When a Zn atom (bonded to 4 O; to 3 O without the defect; 2.37 Å from the defect) at interstitial H (charge -1; as a hydroxyl; nearest metals Zn at 2.2 Å, Zn at 2.3 Å, Zn at 2.4 Å, Zn at 2.4 Å and Zn at 2.5 Å) in amorphous indium zinc oxide with an atomic In:Zn ratio of 1:5 is calculated with DFT (r2SCAN) (remark: such values missed their lab check; a learned potential made the glass; metals trap two of the electrons, and in HSE06 such forms are almost never as stable as charge +1; includes a lasting rearrangement of the glass), the ⁶⁷Zn quadrupole coupling constant (C_Q) is 29.7 MHz and the asymmetry parameter η of the electric field gradient tensor is 0.29.
When a Zn atom (bonded to 4 O at 1.94 to 2.00 Å) (the 2nd highest in coupling of 3 such) in amorphous gallium zinc oxide with an atomic Ga:Zn ratio of 1:5 (defect-free quenched configuration #7) is calculated with DFT (r2SCAN) (remark: such values missed their lab check; a learned potential made the glass), the ⁶⁷Zn quadrupole coupling constant (C_Q) is 8.8 MHz and the asymmetry parameter η of the electric field gradient tensor is 0.53.